Task: estimate the PBE result for Na7LiO4 [P-43m].
Answer: density 2.316 g/cm³, mean distance to the nearest neighbour 2.355 Å, lattice constant a 5.499 Å, mean distance from Li to its 4 nearest neighbours 2.302 Å and mean distance from Na to its 4 nearest neighbours 2.393 Å